Computed values

(11-20)-oriented Mn4AuC2As surface (space group P-6m2), t_film = 7.4 Å; r²SCAN+rVV10 (remark: doubtful: it includes the strain energy of another functional's geometry); surface energy σ: 1.79 J m-2
(11-20)-oriented ilmenite NiTiO3 surface (space group R-3), t_film = 5.0 Å; rigid-ion Morse (force field) (remark: not the ground state); surface energy σ: 1.71 J m-2
Ta3Mo2Fe (space group P4/mmm), (101) surface, 9.0 Å film; EAM (force field); surface energy σ: 2.67 J m-2
(001)-oriented Pd4Al surface (space group P213), t_film = 9.9 Å; MS-B86bl (remark: doubtful: it includes the strain energy of another functional's geometry); surface energy σ: 1.67 J m-2
(11-20)-oriented LaNiCuGa surface (space group R3m), t_film = 6.3 Å; HSE12s (remark: doubtful: it includes the strain energy of another functional's geometry); surface energy σ: 1.22 J m-2
(10-10)-oriented MnCoGe surface (space group P63/mmc), t_film = 10.4 Å; HISS (remark: doubtful: it includes the strain energy of another functional's geometry); surface energy σ: 1.26 J m-2
(010)-oriented Y6CuSe3S2 surface (space group C2/m), t_film = 11.9 Å; r²SCAN; surface energy σ: 1.00 J m-2
(11-20)-oriented Hf4SbAs2P surface (space group P-6m2), t_film = 7.5 Å; r²SCAN; surface energy σ: 1.45 J m-2
(010)-oriented TiNb2Mo6 surface (space group P-1), t_film = 13.3 Å; HSE (remark: doubtful: it includes the strain energy of another functional's geometry); surface energy σ: 2.91 J m-2
(10-10)-oriented WRh3 surface (space group P63/mmc), t_film = 9.4 Å; GGA-PBEsol; surface energy σ: 2.83 J m-2
MoAs2 (space group C2/m), (110) surface, 6.1 Å film; PET-OMat-S (machine-learned potential); surface energy σ: 1.07 J m-2
MgPtIn (space group F-43m), (110) surface, 11.1 Å film; r²SCAN+SOC (remark: doubtful: it includes the strain energy of another functional's geometry); surface energy σ: 1.00 J m-2
(110)-oriented LaNi3Zn2 surface (space group Cmcm), t_film = 6.1 Å; HSE (remark: doubtful: it includes the strain energy of another functional's geometry); surface energy σ: 1.21 J m-2
(100)-oriented Pt2Cu5Ge surface (space group Pbam), t_film = 5.2 Å; HSE (remark: doubtful: it includes the strain energy of another functional's geometry); surface energy σ: 1.50 J m-2
(100)-oriented BaPt2Ga2 surface (space group P4/nmm), t_film = 4.4 Å; HISS (remark: doubtful: it includes the strain energy of another functional's geometry); surface energy σ: 0.74 J m-2
Mg6Pd2Cu (space group P-3m1), (11-20) surface, 4.6 Å film; PET-MAD-S 1.6 (machine-learned potential); surface energy σ: 0.81 J m-2
(001)-oriented Pd4Ag surface (space group Immm), t_film = 6.9 Å; GGA-PBEsol; surface energy σ: 1.99 J m-2
(100)-oriented Co2NiAl surface (space group I-4m2), t_film = 5.4 Å; mBEEF (remark: doubtful: it includes the strain energy of another functional's geometry); surface energy σ: 2.05 J m-2
(100)-oriented GaAl2PAs2 surface (space group Immm), t_film = 3.6 Å; r²SCAN; surface energy σ: 0.40 J m-2
(100)-oriented Mg3Y2Co2 surface (space group Cmmm), t_film = 9.3 Å; GGA-PBEsol; surface energy σ: 1.24 J m-2
CsAuS (space group Cmcm), (010) surface, 8.4 Å film; GGA-PBEsol; surface energy σ: 0.20 J m-2
CaMgPd (space group Pnma), (010) surface, 8.6 Å film; HSE (remark: doubtful: it includes the strain energy of another functional's geometry); surface energy σ: 0.87 J m-2
(100)-oriented ordered Cd0.6Hg0.4Te surface (space group Imm2), t_film = 4.6 Å; r²SCAN+D3(BJ) (remark: doubtful: it includes the strain energy of another functional's geometry); surface energy σ: 0.28 J m-2
EuIn2Ir4Ge4 (space group I-42m), (001) surface, 8.7 Å film; GGA-PBEsol; surface energy σ: 1.76 J m-2